Calculated properties

Within r2SCAN+rVV10, Zn substituting for Sb (3-fold site) in Sb$_{2}$AsS$_{2}$ (C2/m, monoclinic) (sublattice concentration 1/12) is found to have a lattice constant a of 10.85 Å, a lattice constant b of 3.959 Å, a lattice constant c of 12.46 Å, a mean distance from the doped site to its 3 nearest neighbours of 2.376 Å and a change in volume per atom of -0.259 %. CaNb$_{3}$O$_{6}$ (Immm, orthorhombic) was studied in DFT-r2SCAN, where its lattice constant a equals 6.677 Å, its lattice constant b equals 7.080 Å and its lattice constant c equals 10.28 Å. Within DFT-r2SCAN, RuIr (Pmma, orthorhombic) is found to have a lattice constant a of 4.321 Å, a lattice constant b of 2.716 Å, a lattice constant c of 4.718 Å, a density of 17.59 g/cm³, a mean distance to the nearest neighbour of 2.668 Å and a shortest distance between two atoms of 2.664 Å. Within DFT-r2SCAN, Cu substituting for Co in Zr$_{5}$CoSb$_{3}$ (P6$_{3}$/mcm, hexagonal) (sublattice concentration 1/4) is found to have a lattice constant a of 8.620 Å, a lattice constant c of 5.793 Å, a mean distance from the doped site to its 8 nearest neighbours of 2.750 Å and a change in volume per atom of 0.171 %. Within DFT-r2SCAN, Ti$_{4}$NiC$_{2}$ (Cmcm, orthorhombic) is found to have a lattice constant a of 3.082 Å, a lattice constant b of 10.24 Å and a lattice constant c of 10.96 Å. Be substituting for Mg in MgC2 (P42/mnm) (6.25% Be) was studied in DFT-HSE06 (remark: doubtful: the cell's symmetry or starting geometry may have kept it from a lower structure), where its lattice constant a equals 3.901 Å, its lattice constant c equals 4.952 Å, its mean distance from the doped site to its 2 nearest neighbours equals 1.775 Å and its change in volume per atom equals -1.294 %. Within DFT-r2SCAN, CaGa$_{3}$Al (I4mm, tetragonal) is found to have a lattice constant a of 4.343 Å and a lattice constant c of 10.70 Å. Sc6InAlN8 (P-42m) was studied in DFT-r2SCAN, where its lattice constant a equals 4.845 Å and its lattice constant c equals 9.615 Å. Within DFT-r2SCAN, SrCaNI (P-6m2) is found to have a lattice constant a of 3.907 Å and a lattice constant c of 15.03 Å. Within DFT-r2SCAN, N substituting for O (site 4 of 5) in ordered Mg$_{0.2}$Zn$_{0.8}$O (R3m, rhombohedral) (dopant: N, 6.67%) is found to have a lattice constant a of 3.230 Å, a lattice constant c of 39.30 Å, a mean distance from the doped site to its 4 nearest neighbours of 1.985 Å and a change in volume per atom of 0.320 %. Within DFT-r2SCAN, ScBiRu$_{2}$O$_{6}$ (R3, rhombohedral) is found to have a lattice constant a of 5.460 Å and a lattice constant c of 13.73 Å. Within DFT-r2SCAN, ordered AlP$_{0.4}$As$_{0.4}$Sb$_{0.2}$ (R3m, rhombohedral) is found to have a lattice constant a of 4.025 Å and a lattice constant c of 49.42 Å.